Simulation summary

With r2SCAN, we obtain for heavily zirconium-doped GaAs (F-43m, 1.4×10²¹ dopant atoms/cm³ on 6.25% of the gallium sites) (neutral dopants arranged periodically, fixed undoped r2SCAN cell, without spin-orbit interaction) (remark: not checked against measurements; one dopant per cell can't show mixed charge states) a number of free carriers per dopant in the host's bands of 0.00.